DFT results

DFT (PBE) gives Ta2NbN3 in P-6m2 a density of states within about 0.4 eV of the Fermi level of 0.269 states/eV per atom.
DFT (PBE) predicts that Ta5MoN6 in P-6m2 (+2.4% biaxial strain in the (0001) plane) has a density of states within about 0.4 eV of the Fermi level of 0.170 states/eV per atom.